DFT results

Within HSE06, AsCaSe3 (P1, no. 1) is found to have a formation energy of -0.85 eV per atom.
S7SeTi2Zr2 (Cm, no. 8) was studied in SOGGA11 (remark: doubtful: it includes the strain energy of another functional's geometry), where its formation energy equals -1.34 eV per atom.